crystal  space group  system  theory  remark  result
Y$_3$La  No. 221  spin-paired calculation  r2SCAN  -  volume 34 Å3/atom
Tc$_2$NiMgO$_6$  No. 148  -  r²SCAN+U  the magnetic order is undecided  maximum atomic magnetic moment μ$_{max}$ 1.65 Bohr magnetons; saturation magnetisation μ_0M_s 0.22 T; energy advantage of parallel spin alignment over the best alternative arrangement -150 meV per magnetic atom
Cu$_2$Sr$_5$F$_{12}$  No. 123  -  r²SCAN+rVV10  -  mass per unit volume 4.43 g/cc; energy relative to competing phases 53 meV/atom; cohesive energy 5.13 eV/atom
ordered In$_{0.5}$Al$_{1.5}$O$_3$  No. 11  -  r2SCAN  -  volume 11 Å3/atom
RbBiHf2O6  Amm2  -  HSEsol  -  E$_{form}$ -2.8 eV/atom
VMgNaO$_4$  No. 148  -  r2SCAN  -  E$_{form}$ -2.7 eV/atom
TiKS$_2$  No. 166  -  r2SCAN  -  E$_{form}$ -1.6 eV/atom
CrYSiO$_5$  No. 15  -  r²SCAN+U  -  net spin moment 0.0 μ_B/atom
KHB$_2$O$_4$  No. 1  -  HSE06  -  theoretical smallest direct gap 6.43 eV; mass per unit volume 2.07 g/cc; energy relative to competing phases 70 meV/atom
Li2CdSiS4  I-4  -  r2SCAN  -  electronic contribution to the dielectric constant from r2SCAN 4.34
CoNiF$_6$  No. 13  -  r²SCAN+U  -  net spin moment 0.0 μ_B/atom
AlNi$_2$Si$_3$  No. 224  -  PBE  -  net spin moment 0.0 μ_B/atom